Computed values

PET-MAD-S 1.6 (machine-learned potential) gives C14 Laves phase ZrRe2 a ΔHf of -0.41 eV per atom.
PET-MAD-S 1.6 (machine-learned potential) predicts that ordered HgS0.2Se0.4Te0.4 [R3m, No. 160] has a Hill-averaged shear modulus GH of 12.72 GPa, a Young's modulus (Voigt–Reuss–Hill average) of 34.70 GPa, a c11 of 63.67 GPa, a c12 of 32.40 GPa, a c13 of 29.65 GPa and a c33 of 73.34 GPa.
PBEsol predicts that the (001) surface of Co2Si [Pnma] (3.5 Å film) has a work function φ of 4.53 eV.
PBE+D4 predicts that the (010) surface plane of Na2LiN3O6 [Imm2, No. 44] (5.1 Å film) has an electron affinity χ of 2.64 eV.
PBE predicts that ZrBrCl [P4/nmm] has a cell length a of 4.643 angstrom, a lattice parameter c of 6.445 angstrom, a density of 4.939 g/cm³, a mean nearest-neighbour (NN) spacing of 2.795 angstrom and a minimum nearest-neighbour distance of 2.727 angstrom.
PBEsol predicts that In4AlGa3Sb8 [I-4m2] has a mean atomic volume of 31.6 Å³ per atom.
optB88-vdW gives substitutional bromine on the sulfur site in Hf2S (dihafnium sulfide) [P63/mmc, No. 194] (1 in 8) (remark: doubtful: it includes the strain energy of another functional's geometry) a ΔE_sub of 2.44 eV.
PBEsol gives substitutional chlorine on the oxygen site in rutile rhodium dioxide (1 in 16) (remark: doubtful: it includes the strain energy of another functional's geometry) a ΔE_sub of 2.22 eV.
PBE gives Ta5NbN6 [Cm, No. 8] a cell length a of 10.46 angstrom, a lattice parameter b of 5.847 angstrom and a lattice parameter c of 5.233 angstrom.
PBE gives Si substituting for Ga in InGaNSb [R3m] (1 in 7) a ΔE_sub of -0.12 eV.
r²SCAN predicts that the (11-20) surface of EuSrAsI [R3m] (8.9 Å film) has a maximum local spin moment of 6.617 μB.
HSEsol predicts that the (100) surface plane of ordered ZnS0.8Te0.2 [I-4m2, No. 119] (7.8 Å film) (remark: doubtful: the cells may differ in a second way, such as a distortion that only some of them made, so their differences needn't come from the stated change) has a theoretical band-gap energy of 2.36 eV.
WC gives the (11-20) surface plane of NbVN2 [P3m1, No. 156] (4.6 Å film) a near-Fermi-level density of states (DOS, window half-width ≈ 0.2 eV) of 0.484 states/eV per atom.
PBEsol predicts that the (10-10) surface of VMoN2 [P-3m1] (9.6 Å film) has a γ_surf of 2.38 J/m2.
PBE predicts that a slab model of the (11-20) surface of As (arsenic) (about 10 Å thick, with Sb for the outermost As) (remark: doubtful) has a work function φ of 3.99 eV.
HSEsol predicts that a two-dimensional crystal of CdCl2-type cadmium(II) bromide (1 layer) has an ionization potential (IP) of 8.09 eV.
PBE gives Sr3AlN3 [P63/m, No. 176] (remark: doubtful: it includes the strain energy of another functional's geometry) a ΔHf of -0.82 eV per atom.
GFN1-xTB (tight binding) predicts that Sn3Si3Ge10 [Imm2] has an alloy formation enthalpy from the Amm2 parent compounds Sn3Ge5 and Si3Ge5 of 7.338 meV/atom.
PBE predicts that the (100) surface plane of ordered Sc0.6Al0.4N [C2/m, No. 12] (8.8 Å film) (remark: doubtful: it includes the strain energy of another functional's geometry) has a γ_surf of 3.01 J/m2.
Experimentally, HfO2 (phase not stated) has an electron affinity of 2.7 eV. PBE gives the (010) surface plane of monoclinic hafnia [P21/c, No. 14] (7.8 Å film) an electron affinity χ of 1.91 eV.
PBEsol predicts that the (100) surface plane of RuAl2 [I4/mmm, No. 139] (9.4 Å film) has a work function φ of 4.36 eV.
r²SCAN gives a neutral hafnium vacancy in Hf2Au [I4/mmm, No. 139] (under -0.75% of biaxial strain in the (001) plane, 27-atom cell, Hf-rich) a formation energy E_f of 3.48 eV.
rVV10 gives As substituting for Se (next to 2 Ge and 1 Sn) in SnGe3SSe3 [Pm] (1 in 12) a cell length a of 4.520 angstrom, a lattice parameter b of 3.940 angstrom, a lattice parameter c of 11.28 angstrom, an average bond length at the dopant site (3 nearest neighbors) of 2.675 angstrom and a change in average atomic volume of -0.709 %.
PBEsol gives the (110) surface plane of Heusler MnNi2Sb (8.4 Å film) a γ_surf of 1.17 J/m2.
PBE predicts that YGaAlN3 [Cm] has a direction-averaged optical dielectric constant of 5.864 and a static refractive index n(0) averaged over directions of 2.422.
r²SCAN predicts that a slab model of the (11-20) surface of PtCu (about 10 Å thick ({110} on the underlying cubic axes), with Co for the outermost Cu) has a near-Fermi-level density of states (DOS, window half-width ≈ 0.2 eV) of 0.543 states/eV per atom, a spin polarisation near the Fermi level of -30.14 % and a maximum local spin moment of 2.255 μB.
PBEsol predicts that the (110) surface plane of B2 MnV (8.0 Å film) (remark: doubtful) has a γ_surf of 3.45 J/m2.
PBE gives Cd2ZnTe3 [P3m1] a cell length a of 4.564 angstrom and a lattice parameter c of 22.62 angstrom.
PET-OMat-S (machine-learned potential) predicts that TiTaNbC3 [P3m1, No. 156] has a ΔHf of -0.71 eV per atom.
PBEsol predicts that substitutional selenium on the sulfur site in cattierite (cobalt disulfide) (12.5% Se) (remark: doubtful) has a total spin magnetic moment of the cell of 2.501 μB.
LDA gives a sheet of CdCl2-type NiCl2 [R-3m] (1 layer) an ionization potential (IP) of 6.29 eV.
WC gives the (010) surface plane of SnGe2STe2 [Cm, No. 8] (8.4 Å film) an electron affinity χ of 3.93 eV.